Calculated properties

rev-vdW-DF2 gives the dissociation of adsorbed CH<sub>3</sub>NCH into adsorbed CH<sub>3</sub>NC and H on Mo/N-terminated β-Mo<sub>2</sub>N(001) a d<sub>TS</sub>(C-H), breaking bond of 1.54 angstrom, a modulus of the imaginary harmonic frequency of the transition structure on a rigid slab of 752 1/cm, a q<sub>ads</sub>(TS), net Bader charge of -1.12 e and a ΔE<sub>ZPE</sub>‡ for the forward reaction of -0.12 eV.
r2SCAN+rVV10 on rescaled rev-vdW-DF2 geometries predicts that Br in place of one W atom 4.4 Å below the W(110) surface (remark: the same calculation in rev-vdW-DF2 missed its lab check on pure metals) has a formation energy of substitutional Br on the W site relative to HBr(g) − 1/2 H<sub>2</sub>(g) and W(s) of 5.47 eV.
r2SCAN meta-GGA gives a single F-for-O substitution in an amorphous oxide with cation composition In:Ga:Zn = 1:1:4 (charge -1, as a fluoride ion, with two electrons trapped near it, with F bonded to Ga at 1.91 Å, Zn at 2.23 Å, Ga at 2.27 Å) (remark: a learned potential made the glass; in a larger cell the conduction band may take its electrons) a harmonic wavenumber of the highest localised defect vibration (host immobilised) of 413 1/cm and a net charge on that F (Bader partitioning) of -0.80 e.
HSE06 on r2SCAN+rVV10 geometries gives N impurity replacing O at the 180° DW on (110) in the polar o-phase (Pca2_1) of Hf<sub>0.5</sub>Zr<sub>0.5</sub>O<sub>2</sub> (with the tetragonal pattern reversed and the polar layers in register, cations ordered in planes that alternate along c, charge -1, defect at (0.25, 0.75, 0.25) of the non-polar parent's cell, 3-fold O site, one defect per 74 Å² of wall) (remark: not checked against measurements; uncorrected for its images' field, which can attract the wall) an E<sub>bind</sub> (defect–wall, positive when attractive) of -0.008 eV and an absolute energy difference between the two domains of 0.001 eV.
r2SCAN+rVV10//rev-vdW-DF2 predicts that niobium monophosphide in I4<sub>1</sub>md, #109 (remark: not checked against measurements) has a formation energy (from solid Nb and black phosphorus) of -1.13 eV/atom.
r2SCAN meta-GGA predicts that a vacancy of O in InGaZnO4 in P2/m (with its cations ordered, on the O site with 3 In + 1 Zn neighbours at a mean 2.12 Å, net spin 0 μB at charge +2 and 1 μB at charge +1, in a metastable form at charge +2) (remark: one charge is never the lowest (negative U)) has a configuration coordinate displacement ΔQ for the +2/+1 transition of 6.60 amu^½ Å and a maximum displacement of any atom between the q = +2 and q = +1 geometries of 0.54 angstrom.
LAK on r2SCAN geometries predicts that an In atom (bonded to 5 O; 3.55 Å from the defect) at interstitial H (charge -1; as a hydroxyl; nearest metals Ga at 2.5 Å, Ga at 2.6 Å, In at 2.8 Å, Ga at 3.1 Å and Ga at 3.1 Å) in amorphous indium gallium zinc oxide with an atomic ratio of In:Ga:Zn = 2:1:1 (remark: such values missed their lab check, which had only other elements; a learned potential made the glass; it may ionize in a larger cell; metals trap two of the electrons, and in HSE06 such forms are almost never as stable as charge +1; includes a lasting rearrangement of the glass; the sign means little, as η is near 1) has a C_Q(¹¹⁵In) of -305 MHz.
scalar-relativistic MP2 predicts that an isolated pair of neutral As and Xe atoms (lowest electronic state found, relative to the separate atoms) (remark: not checked against measurements) has a pair interaction energy at an interatomic distance of 3.75 Å of 0.012 eV.
DFT-LDA predicts that wurtzite Al0.83Sc0.17N with In on 4.17% of the cation sites (stress-free, one quasi-random Al38Sc8In2N48 cell, single domain) (remark: not checked against measurements) has a piezoelectric tensor element e33 of 2.01 C/m2, a piezoelectric tensor element e31 of -0.73 C/m2, a piezoelectric tensor element e15 of -0.34 C/m2 and a piezoelectric modulus e<sub>31</sub>,f of a laterally clamped film of -1.67 C/m2.
r2SCAN + transition-state theory gives oxygen vacancy in amorphous mixed In–Zn oxide, metal ratio In:Zn = 1:3 (153-atom sample no. 3) (remark: a learned potential made the glass; not checked against measurements) a log10 of the defect diffusivity in cm²/s, charge +2, 100 °C of -21.9, a log10 of the defect diffusivity in cm²/s, charge +2, 200 °C of -17.5, a log10 of the defect diffusivity in cm²/s, charge +2, 300 °C of -14.7 and a log10 of the defect diffusivity in cm²/s, charge +2, 400 °C of -12.6.
HSE06-D3(BJ)//r2SCAN+rVV10 gives the reaction SiHCl3(g) → SiHCl2* + Cl* (dissociative adsorption) at the two atoms of one dimer (bare Si and bare Si) on hydrogen-covered Si(001)-(2×1) surface, apart from the reaction site, with one phosphorus atom directly underneath that site (2.36 nm² cell) (remark: not checked against measurements; its electronic state is in doubt) an E(product) − E(separated reactants) of -1.73 eV.
HSE06 (relaxed in HSE06) gives O_i defect in amorphous In-Ga-Zn oxide, cation ratio In:Ga:Zn = 5:1:3 (at a site where it rests at charge 0 as a peroxide ion, with O bonded to Ga at 2.03 Å, Zn at 2.14 Å, In at 2.37 Å, and O bonded to Zn at 2.13 Å, Zn at 2.21 Å, In at 2.31 Å) (remark: a learned potential made the glass; not checked against measurements, and a related check on crystals missed; one site in one model) a defect correlation energy U_eff of -0.57 eV.